{"compound": "anti-aligned SnS₂ bilayer in the AbC AcB registry", "system": "ε_biaxial = -4%, registry given bottom first, anions in caps", "method": "HSE06 on r²SCAN+rVV10 geometries", "remark": "not checked against measurements", "calculated band gap [eV]": 2.19}
{"compound": "rutile TiO₂ supercell (16 formula units) with 1 Mg substituting for Ti and 2 F for O", "system": "most favorable arrangement found, cell and ions relaxed, space group C2/m, axes referred to ideal rutile, a ≤ b", "method": "DFT (LDA)", "remark": "the same calculation in r2SCAN+rVV10 missed its lab check; functionals disagree on whether it's polar; the soft mode is very sensitive to the pseudopotentials; undoped rutile TiO2 comes out much too soft", "ω_soft (E ∥ a) [cm^-1]": 72, "polar soft-mode frequency ωSM along b [cm^-1]": 72, "soft phonon frequency for polarization along c [cm^-1]": 65, "fractional soft-mode contribution to ε_ion along a": 0.27, "fractional soft-mode contribution to ε_ion along b": 0.27, "relative contribution of the soft mode to the lattice dielectric constant along c": 0.49}
{"compound": "breaking of the Si–O bond by an aqueous OH⁻ ion in a Si(NHSiH₃)(OSiH₃)(OH)-OSiH₃ cluster representing silicon oxynitride", "system": "associative attack at 1 molar etchant, with 3 more water molecules included explicitly", "method": "PBE0-D3(BJ)/SMD//B3LYP-D4", "remark": "this method missed its lab check", "ΔG of the reactant complex vs. separated reactants (25 °C) [kJ/mol]": -9.9, "free energy of TS1 (Si–O formation with H transfer) relative to the isolated reactants at 25 °C [kJ/mol]": 42.7, "relative Gibbs energy of the intermediate adduct (25 °C, separated reactants taken as zero) [kJ/mol]": 5.3, "Gibbs energy at 25 °C of the second transition state, where the silicon–oxygen bond breaks, referenced to infinitely separated reactants [kJ/mol]": 31.7, "Gibbs free energy of the product complex relative to the separated reactants at 25 °C [kJ/mol]": -13.3}
{"compound": "fcc Ir", "system": "Sc_Ir", "method": "DFT-r2SCAN", "remark": "the same calculation in PBEsol missed its lab check", "one third of the trace of the isotropic elastic dipole tensor, Tr(P)/3 (positive if the defect expands the lattice) [eV]": 7.2}
{"compound": "amorphous indium gallium zinc oxide with an atomic ratio of In:Ga:Zn = 3:1:1", "system": "In atom (bonded to 5 O; to 6 O without the defect; 2.76 Å from the defect) at an O vacancy (charge 0; the missing O was bonded to 3 In and 1 Ga; nearest metals In at 1.7 Å, Ga at 1.7 Å, In at 2.6 Å, In at 2.8 Å and In at 3.5 Å)", "method": "HSE06 on r²SCAN geometries", "remark": "such values missed their lab check, which had only other elements; a learned potential made the glass", "nuclear quadrupole interaction constant C_Q(¹¹⁵In) [MHz]": 319}
{"compound": "SiMe3(OEt) adsorbed on bare RuO2(110)", "system": "0.85 intact molecules per nm²", "method": "r²SCAN+rVV10", "remark": "the slab's magnetism is unchecked; the slab's magnetism is probably much exaggerated", "closest bonding distance of adsorbate C to surface Ru [angstrom]": 2.56, "closest bonding distance of adsorbate O to surface Ru [angstrom]": 2.22, "closest bonding distance of adsorbate H to surface Ru [angstrom]": 2.02, "largest Δr(Si–O) upon adsorption [angstrom]": 0.065, "largest Δr(C–O) upon adsorption [angstrom]": 0.047, "largest Δr(C–H) upon adsorption [angstrom]": 0.024}
{"compound": "the reaction MoH2Cp2(g) + 2 SiH4(g) → MoSi2(s) + 2 CpH(g) + 4 H2(g)", "method": "r²SCAN+rVV10//rev-vdW-DF2", "remark": "this method missed its lab check, putting depositions too far uphill", "ΔE_rxn (electronic) [eV]": -1.49, "Gibbs free energy of reaction at 200 °C and 1 bar partial pressure of each gas [eV]": -3.28, "Gibbs free energy of reaction at 300 °C and 1 bar partial pressure of each gas [eV]": -3.64, "Gibbs free energy of reaction at 400 °C and 1 bar partial pressure of each gas [eV]": -4.01}
{"compound": "bare (0001) face of ruthenium", "system": "reaction HfCl4 → HfCl3* + Cl* at a full inhibitor layer of hexanethiol (bound by HexSH → C6H13S* + ½ H2; 5.7 per nm²), less one molecule per cell,, in-plane cell area 1.57 nm², pressure of the gas 10 Pa", "method": "transition-state theory on r²SCAN+rVV10", "remark": "not checked against measurements; from a constrained structure, not a true saddle; the inhibitors move aside, over an unknown barrier; the top may be a constrained point on the way into the layer; with estimated vibrations", "log10 of the first-order pre-exponential factor for reaction of the adsorbed species in s⁻¹ at 250 °C": 12.1, "log k (base 10, k in s⁻¹) for the surface reaction from the adsorbed state at 250 °C": 0.9}
{"compound": "gas-phase reaction WCl5(OEt) → WCl5 + OEt", "method": "a collision-limit estimate on ωB97M-V//PBE0-D3(BJ)", "remark": "not checked against measurements; unsure, as CCSD(T) disagrees; spin-orbit coupling is treated only roughly", "log10(k∞,max/s⁻¹) at 200 °C": -7.3, "log10(k∞,max/s⁻¹) at 300 °C": -2.6, "log10(k∞,max/s⁻¹) at 400 °C": 0.8}
{"compound": "SiH₂Cl/C54-TiSi₂(111) (Si-terminated)", "method": "rev-vdW-DF2", "net Bader charge of the adsorbate [e]": -0.34, "work-function difference between the surface with and without the adsorbate, one adsorbate per 1.36 nm² [eV]": 0.39, "maximum harmonic vibrational wavenumber of the adsorbate [cm^-1]": 2083}
{"compound": "a-InGaZnO₄ at a low density of 5.24 g/cm³", "system": "O atom (of those within 4 Å) whose 1s level changes most at an O vacancy (charge +2)", "method": "LAK ΔSCF on r²SCAN geometries", "remark": "not checked against measurements; a learned potential made the glass; without the cell's charged background, about 0.2 eV higher per unit of positive charge; some sites aren't minima in HSE06; most sites include a lasting rearrangement of the glass", "O 1s core-level shift (CLS) from the mean O 1s binding energy of the defect-free film, averaged over the 3 sites with 2 In and 2 Zn nearest neighbours [eV]": 0.02, "O 1s ⟨ΔEb⟩ over the 5 sites with bonds to 1 In, 1 Ga and 1 Zn (zero at the mean O binding energy of the film without defects) [eV]": 0.64}
{"compound": "dissociative electron attachment to gas-phase Co(SiH₃)(CO)₂ producing Co(SiH₃)(CO)⁻ and CO", "method": "B2GP-PLYP-D3(BJ)//ωB97X-D3(BJ)", "remark": "not checked against measurements; a ground state's spin is unsure", "thermochemical reaction threshold ΔE(0 K) [eV]": 0.06}
{"compound": "amorphous Si3N4 with 4.3 NH2 and 4.3 NH per nm²", "system": "bis(ethylcyclopentadienyl)ruthenium adsorbed on a full inhibitor layer of acetic acid (bound by AcOH + NH2* → C2H3O2* + NH3; 4.3 per nm²), 1.16 nm² cell", "method": "transition-state theory on rev-vdW-DF2//r²SCAN+rVV10", "remark": "not checked against measurements; one patch of a glass that a learned potential made; the slab has a lower form; with estimated vibrations", "Arrhenius activation energy for molecular desorption (250 °C) [eV]": 0.56, "log10 of the molecular desorption rate constant in s⁻¹ at 150 °C": 11.5, "log10 of the molecular desorption rate constant in s⁻¹ at 250 °C": 12.8}
{"compound": "amorphous oxide of In and Zn in the atomic ratio 1:2", "system": "O atom (bonded to 3 In and 1 Zn; 2.72 Å from the defect) at interstitial H (charge +1; as a hydroxyl; nearest metals Zn at 2.3 Å, Zn at 2.4 Å, In at 2.4 Å, Zn at 2.4 Å and In at 2.8 Å)", "method": "LAK on r²SCAN geometries", "remark": "such values missed their lab check; a learned potential made the glass", "¹⁷O quadrupolar coupling constant C_Q [MHz]": -2.21}
{"compound": "single Ru atom on suspended single-layer 1H-MoS₂ with one V_S in the top face", "method": "r²SCAN+rVV10", "remark": "this method missed its lab check", "adsorption energy at the most stable site, relative to the isolated atom (positive = bound) [eV]": 4.86, "ETS − E_free atom for penetration through the sheet [eV]": -0.66, "lowest-energy-site energy with respect to bulk ruthenium [eV]": 1.81, "formation energy of the pass-through transition state, referenced to bulk Ru [eV]": 6.01, "most favorable site energy, adatom on the perfect sheet as reference [eV]": -2.01, "energy difference between the penetration transition state and an adatom on the pristine sheet, positive if the transition state is higher [eV]": 2.19}
{"compound": "bare zinc-blende ZnS(110)", "system": "recoil ejection of S from the surface, S sitting 0.01 Å below the top atom, 3-fold coordinated to substrate Zn, one run after a 7.819 eV kick straight out along the normal, lateral cell area 1.22 nm², 0 K", "method": "r²SCAN molecular dynamics", "magnetic moment from the spin density inside the S's atomic spheres at a simulation time of 7.97 fs [μ_B]": 0.00, "magnetic moment from the spin density inside the S's atomic spheres at a simulation time of 16.72 fs [μ_B]": 0.00, "magnetic moment from the spin density inside the S's atomic spheres at a simulation time of 25.25 fs [μ_B]": 0.00, "magnetic moment from the spin density inside the S's atomic spheres at a simulation time of 38.03 fs [μ_B]": 0.31, "magnetic moment from the spin density inside the S's atomic spheres at a simulation time of 54.18 fs [μ_B]": 0.86, "magnetic moment from the spin density inside the S's atomic spheres at a simulation time of 77.17 fs [μ_B]": 0.97}
{"compound": "vacant oxygen site near the boundary between the Al₂O₃ overlayer and arsenic-terminated In₀.₅Ga₀.₅As(001)", "system": "1.0 Å into the amorphous Al2O3 from interface 1, the upper As-terminated (001) face of In0.5Ga0.5As against Al2O3, total charge 0, reaction: the O vacancy + H2 → 2 H on its cations", "method": "HISS", "remark": "one path at one site in one model; the products have a lower arrangement; not checked against measurements", "energy of the transition state relative to the final state [eV]": 1.54, "ΔE_rxn [eV]": -0.84}
{"compound": "amorphous indium gallium zinc oxide with an atomic ratio of In:Ga:Zn = 3:1:2", "system": "O atom (bonded to 2 In and 1 Zn; to 3 In and 1 Zn without the defect; 3.02 Å from the defect) at interstitial H (charge -1; as a hydroxyl; nearest metals In at 2.6 Å, In at 2.6 Å, Ga at 2.7 Å, Zn at 2.8 Å and In at 3.1 Å)", "method": "HSE06 on r²SCAN geometries", "remark": "such values missed their lab check; a learned potential made the glass; it may ionize in a larger cell; metals trap two of the electrons, and in HSE06 such forms are almost never as stable as charge +1", "¹⁷O quadrupolar coupling constant C_Q [MHz]": 3.36}
{"compound": "monoclinic HfO₂(1̄11) hydroxylated to 2.3 bridged and 2.3 terminal OH groups/nm²", "system": "Cl atom (bonded to Hf of the surface; accepting an H bond from O) of reacted ZrCl4 (split into Cl3Zr (on Hf and O) and Cl (on Hf)), θ = 0.76 nm⁻²", "method": "HSE06 ΔSCF on r²SCAN+rVV10 geometries", "remark": "not checked against measurements; other products may be lower", "EB(Cl 2p3/2) − EB(Cl 2p3/2, Cl bonded to Zr in ZrCl₄ gas) [eV]": -3.46}
{"compound": "reaction [In(NH₂OH)(H₂O)₅]³⁺ + NH₂OH ⇌ [In(NH₂OH)₂(H₂O)₄]³⁺ + H₂O in aqueous solution", "system": "ligand, in any protonation state: hydroxylamine", "method": "PBE0-D3(BJ)/SMD//B3LYP-D4 with no outer waters", "remark": "the same calculation in ωB97M-V/SMD missed its lab check; the method's mean absolute error on like measurements is 8.8 log units", "decadic logarithm of the complexation constant at 25 °C": 4.7}
{"compound": "clean (100) surface of TiN", "system": "surface Ti atom (bonded to 5 N, and to S of the adsorbate; 0.1 Å below the adsorbate-free surface's top heavy atom) beside intact adsorbed HexSH, θ = 0.86 nm⁻²", "method": "RPBE ΔSCF on r²SCAN+rVV10 geometries", "remark": "its lab check passed, but had no case like this", "binding energy offset of the titanium 2p3/2 photoemission peak from the substrate's own peak [eV]": 0.05}
{"compound": "dangling bond of Ge3≡Ge• type near the Ge(001)/Al₂O₃ interface", "system": "distance from interface 2 0.5 Å, within Ge, underside (001) face adjoining Al₂O₃", "method": "HISS", "remark": "one site in one model; shallow levels aren't counted", "energetically favored charge state with EF at the VBM of germanium [e]": 0.00, "q(EF = EC), Ge [e]": -1}
{"compound": "SiO₂ (amorphous, 4.1 surface OH per nm²)", "system": "C atom (in C4H11O2Si; bonded to 3 H and C) of the adsorbed product of the step O-Si(nPr)(OMe)2* + H2O → O-Si(nPr)(OH)(OMe)* + MeOH (earlier: Si(nPr)(OMe)3 binds at O-H and loses OMe as MeOH), θ = 0.69 nm⁻²", "method": "PBEsol ΔSCF on r²SCAN+rVV10 geometries", "remark": "its lab check passed, but had no case like this; one small patch, and a learned potential made the glass; the surface is metastable, as it has a lower form; the product may have lower forms", "C 1s BE (vs. E_vac of the adsorbate-free surface, one-point calibration to experiment) [eV]": 289.76}
{"compound": "gas-phase reaction Ta(NEt)Et3 → Ta(NEt)Et2 + Et", "method": "a collision-limit estimate on ωB97M(2)//PBE0-D3(BJ)", "remark": "not checked against measurements", "log10(k∞,max/s⁻¹) at 200 °C": -15.1, "log10(k∞,max/s⁻¹) at 300 °C": -9.1, "log10(k∞,max/s⁻¹) at 400 °C": -4.8}
{"compound": "otherwise H-terminated Si(111)", "system": "reaction CH3* + H* → CH4(g) (recombinative desorption) at two neighbouring top atoms (Si-CH3 and Si-H), slab area 1.15 nm² per cell", "method": "r²SCAN+rVV10", "change in outward electric dipole moment per cell on forming the activated complex from the unreacted surface [e Å]": 0.13, "Hirshfeld (stockholder) charge of the reacting H atom in the transition structure [e]": 0.02, "Hirshfeld (stockholder) charge of the reacting C atom in the transition structure [e]": -0.15}
{"compound": "O at the Σ5 (001) twist grain boundary in fcc Rh", "system": "one solute atom per 0.72 nm²", "method": "DFT-r2SCAN", "remark": "not checked against measurements", "bulk-to-free-surface segregation energy of an interstitial solute in Rh, solute left as cleaved (negative ⇒ segregation favoured) [eV]": -2.87}
{"compound": "isolated system of one neutral nickel atom and one neutral rubidium atom", "system": "lowest-energy electronic solution found, head-on encounter, energy as ECM", "method": "scalar-relativistic ωB97M-V", "remark": "not checked against measurements", "minimum internuclear distance at a collision energy of 1000 eV [angstrom]": 0.588, "minimum internuclear distance at a collision energy of 3000 eV [angstrom]": 0.4082}
{"compound": "an extra Al atom in amorphous Zr41Si11N48", "system": "relaxed from the largest voids, mean over sites", "method": "PBEsol on r²SCAN geometries", "remark": "not checked against measurements; a learned potential made the glass; the glass settled further at some sites", "insertion energy relative to bulk Al [eV]": -0.36}
{"compound": "attack of H₂SO₄(aq) that breaks the Si–N bond of Si(NH₂)₂F-NHSiH₃ (a cluster representing silicon nitride)", "system": "with 3 extra water molecules treated explicitly, 1 mol L⁻¹ preassembled etchant, via an associative pathway", "method": "B3LYP-D4/C-PCM", "remark": "this method missed its lab check; probably overstates the barrier, as another protonated group would leave first; ωB97M-V's Si-N barriers are far below those from measured etch rates", "Gibbs free energy increase at 25 °C between the two points that define the ωB97M-V barrier [kJ/mol]": 32.0}
{"compound": "Si_3≡Si• centre near the interface of SiO₂ on Si₀.₇₅Ge₀.₂₅(001) strained to Si", "system": "0.8 Å into the Si0.75Ge0.25 from interface 2, total charge -1, reaction: Si-H → H in one of that atom's back bonds", "method": "HSE06 + transition-state theory with a kT/h prefactor", "remark": "one path at one site in one model; a carrier stays in the bands, so the reacting atoms have another charge; this method missed its lab check", "order of magnitude, log10(k/s⁻¹), of the forward rate with zero-point vibrational energy correction at 125 °C": -8.6, "order of magnitude, log10(k/s⁻¹), of the forward rate with zero-point vibrational energy correction at 400 °C": 0.4, "decadic logarithm of the ZPVE-corrected rate constant of the reverse reaction in s⁻¹ at 125 °C": 9.5, "decadic logarithm of the ZPVE-corrected rate constant of the reverse reaction in s⁻¹ at 400 °C": 11.1}
{"compound": "Td-WTe₂", "system": "structure optimized with r2SCAN, axes chosen so that c > b > a", "method": "LAK + Boltzmann transport with a constant mean free path", "remark": "the same calculation in r2SCAN missed its lab check; without dispersion, so weakly bound layers or chains may lie too far apart; its Fermi surface is small, so slight doping could change this greatly; so anisotropic that a polycrystal's value can lie far from the mean", "ordinary Hall coefficient R0 at 295 K in a weak field parallel to a (negative for electron-like carriers) [×10⁻¹⁰ m³/C]": -4.29, "low-field ordinary Hall constant at 295 K for a field applied along the b direction (positive if hole-like) [×10⁻¹⁰ m³/C]": -84.4, "low-field ordinary Hall coefficient RH at 295 K for B ∥ c [×10⁻¹⁰ m³/C]": -54.2, "directionally averaged low-field Hall coefficient R0 at T = 295 K [×10⁻¹⁰ m³/C]": -47.6}
{"compound": "oxygen vacancy in amorphous indium–zinc oxide (In:Zn atomic ratio 5:1)", "system": "simulation cell of 174 atoms, sample ID 3, Fermi level at the conduction band bottom, energies vs. ½O₂", "method": "DFT-HSE06", "remark": "a learned potential made the glass; not checked against measurements; corrected for the glass's own relaxation", "formation energy of the most stable site plus percolation barrier for migration, charge +2 [eV]": 2.30}